First-principles data

Compound, Symmetry, System, Theory, Remark, Core-level Cu 2p binding-energy shift (relative to the perfect crystal) [eV]
Cu2O, "Pn-3m, no. 224", "hydrogen at an interstitial site paired with hydrogen at an interstitial site, charge 0, atom: Cu with 1 H at 1.56 Å, 1 O at 1.86 Å and 1 Cu at 2.44 Å, 1.6 Å from the defect", PBEsol ΔSCF on r²SCAN geometries, "such values missed their lab check, which had only other elements", 0.52